Computed values

Q: What does detailed balance with unit sticking on r2SCAN+rVV10//rev-vdW-DF2 give for Ru(cymene)(tmm) adsorbed on Ru(0001) (cymene: p-cymene, tmm: trimethylenemethane) (remark: the same calculation in rev-vdW-DF2 missed its lab check on binding energies)?
A: The log10 of the desorption rate constant in s⁻¹ (200 °C) is -6.3, the log10 of the desorption rate constant in s⁻¹ (300 °C) is -2.0 and the log10 of the desorption rate constant in s⁻¹ (400 °C) is 1.0.

Q: What does detailed balance with unit sticking on rev-vdW-DF2 give for CH3CH2CH3(ads) on the mixed Si–Ti termination of C54-TiSi2(131) (unit cell edges a < b < c) (remark: this method missed its lab check on binding energies)?
A: The log10 of the desorption rate constant in s⁻¹ (200 °C) is 9.0, the log10 of the desorption rate constant in s⁻¹ (300 °C) is 10.1 and the log10 of the desorption rate constant in s⁻¹ (400 °C) is 10.8.

Task: estimate the detailed balance with unit sticking on optB88-vdW//rev-vdW-DF2 result for O2 adsorbed on the Al/Ir-terminated IrAl(110) surface (remark: the same calculation in rev-vdW-DF2 missed its lab check on binding energies; some starts fell apart, so it may be short-lived).
Answer: log10 of the desorption rate constant in s⁻¹ (200 °C) 2.3, log10 of the desorption rate constant in s⁻¹ (300 °C) 4.8 and log10 of the desorption rate constant in s⁻¹ (400 °C) 6.4

Task: estimate the detailed balance with unit sticking on rev-vdW-DF2 result for C2H6 adsorbed on Si-terminated t-WSi2(112) (remark: this method missed its lab check on binding energies).
Answer: log10 of the desorption rate constant in s⁻¹ (200 °C) 11.8, log10 of the desorption rate constant in s⁻¹ (300 °C) 12.0 and log10 of the desorption rate constant in s⁻¹ (400 °C) 12.2

Task: estimate the detailed balance with unit sticking on optB88-vdW//rev-vdW-DF2 result for HfI3 adsorbed on Si-terminated HfSi(210) (axes b < c < a) (remark: the same calculation in rev-vdW-DF2 missed its lab check on binding energies).
Answer: log10 of the desorption rate constant in s⁻¹ (200 °C) -27.8, log10 of the desorption rate constant in s⁻¹ (300 °C) -19.9 and log10 of the desorption rate constant in s⁻¹ (400 °C) -14.3

Task: estimate the detailed balance with unit sticking on r2SCAN+rVV10//rev-vdW-DF2 result for WF6 adsorbed on W(110) (remark: the same calculation in rev-vdW-DF2 missed its lab check on binding energies; an adsorbed state has a lower form, perhaps behind a barrier; some starts fell apart, so it may be short-lived).
Answer: log10 of the desorption rate constant in s⁻¹ (200 °C) -1.5, log10 of the desorption rate constant in s⁻¹ (300 °C) 1.4 and log10 of the desorption rate constant in s⁻¹ (400 °C) 3.4

Task: estimate the detailed balance with unit sticking on optB88-vdW//rev-vdW-DF2 result for adsorbed CH3C(CH3)NH on Rh(111) (remark: the same calculation in rev-vdW-DF2 missed its lab check on binding energies).
Answer: log10 of the desorption rate constant in s⁻¹ (200 °C) 2.0, log10 of the desorption rate constant in s⁻¹ (300 °C) 4.9 and log10 of the desorption rate constant in s⁻¹ (400 °C) 6.9

Q: What does detailed balance with unit sticking on RPBE//rev-vdW-DF2 give for CH3NH2 adsorbed on the Al-terminated Al3Ta(110) surface (remark: the same calculation in rev-vdW-DF2 missed its lab check on binding energies)?
A: The log10 of the desorption rate constant in s⁻¹ (200 °C) is 10.9, the log10 of the desorption rate constant in s⁻¹ (300 °C) is 11.8 and the log10 of the desorption rate constant in s⁻¹ (400 °C) is 12.4.

Q: What does detailed balance with unit sticking on r2SCAN+rVV10//rev-vdW-DF2 give for AlCl2I adsorbed on the Al-terminated Al3Ti(110) surface (remark: the same calculation in rev-vdW-DF2 missed its lab check on binding energies)?
A: The log10 of the desorption rate constant in s⁻¹ (200 °C) is -6.1, the log10 of the desorption rate constant in s⁻¹ (300 °C) is -2.0 and the log10 of the desorption rate constant in s⁻¹ (400 °C) is 0.7.

Task: estimate the detailed balance with unit sticking on RPBE//rev-vdW-DF2 result for CH2CHCHCHCCH adsorbed on Al-terminated θ-CuAl2(001) (remark: the same calculation in rev-vdW-DF2 missed its lab check on binding energies).
Answer: log10 of the desorption rate constant in s⁻¹ (200 °C) 0.4, log10 of the desorption rate constant in s⁻¹ (300 °C) 3.9 and log10 of the desorption rate constant in s⁻¹ (400 °C) 6.3

Q: What does detailed balance with unit sticking on r2SCAN+rVV10//rev-vdW-DF2 give for adsorbed SiBr2Cl2 on the Mo–Si-terminated t-MoSi2(110) surface (t = tetragonal) (remark: the same calculation in rev-vdW-DF2 missed its lab check on binding energies)?
A: The log10 of the desorption rate constant in s⁻¹ (200 °C) is -4.9, the log10 of the desorption rate constant in s⁻¹ (300 °C) is -1.1 and the log10 of the desorption rate constant in s⁻¹ (400 °C) is 1.4.

Task: estimate the detailed balance with unit sticking on r2SCAN+rVV10//rev-vdW-DF2 result for adsorbed CH2CO on Cu(111) (remark: the same calculation in rev-vdW-DF2 missed its lab check on binding energies).
Answer: log10 of the desorption rate constant in s⁻¹ (200 °C) 10.4, log10 of the desorption rate constant in s⁻¹ (300 °C) 11.2 and log10 of the desorption rate constant in s⁻¹ (400 °C) 11.8